DFT results

Compound	Space group	System	Theory	Remark	S at carrier concentration 1e+18 cm⁻³ and T = 300 K [μV/K]	S at carrier concentration 1e+19 cm⁻³ and T = 300 K [μV/K]	S at carrier concentration 1e+20 cm⁻³ and T = 300 K [μV/K]	S at carrier concentration 1e+21 cm⁻³ and T = 300 K [μV/K]
monoclinic SnSrSiO5	#15	p-type transport	HSE06+SOC	-	689	491	293	100
triclinic Hf3CeO8	#2	conduction-band electrons	r2SCAN+SOC	The electrons are so heavy that they may hop rather than move in bands, which the calculation assumes	-818	-620	-421	-217
orthorhombic CaZrO3	Pnma	electrons	HSE06+SOC	-	-480	-286	-127	-82
trigonal Nb3TeCl7	#164	p-type transport	HSE06+SOC	The holes are so heavy that they may hop rather than move in bands, which the calculation assumes	678	480	282	89